First-principles data

With DFT-r2SCAN, we obtain for interstitial P at the Σ3 (111)[1-10] symmetric tilt grain boundary in bcc W (one P atom per 0.17 nm² of boundary, pulled along its normal at 0 K with the lateral lattice held, 30-site bicrystal 4.5 Å across at its narrowest with boundaries 14 Å apart, strain counted from the clean bicrystal's length) (remark: not fully relaxed) a max. cavity radius r_max (to nearest nucleus, ε = 15%) of 2.5 Å and a largest lateral slip between neighbouring atoms (at 15% strain) of 1.4 Å.
With DFT-r2SCAN, we obtain for the substitutionally Ge-doped Σ5 (210)[001] symmetric tilt GB in fcc Cu (0.14 nm² of boundary per Ge atom, tensile test along the boundary normal at T = 0 K, in-plane lattice constants held fixed, 30-site bicrystal, shortest in-plane dimension 3.6 Å, boundary separation 12 Å, zero strain at the length of the solute-free bicrystal) (remark: not fully relaxed) a max. cavity radius r_max (to nearest nucleus, ε = 15%) of 2.5 Å and a largest lateral slip between neighbouring atoms (at 15% strain) of 1.7 Å.
Calculations on the Σ9 (114)[1-10] symmetric tilt grain boundary in bcc Mo (pulled along its normal at 0 K with the lateral lattice held, 36-site bicrystal 4.5 Å across at its narrowest with boundaries 14 Å apart, 520 eV cutoff, strain counted from the clean bicrystal's length) with DFT-r2SCAN (remark: not fully relaxed) yield a max. cavity radius r_max (to nearest nucleus, ε = 15%) of 2.8 Å and a largest lateral slip between neighbouring atoms (at 15% strain) of 0.6 Å.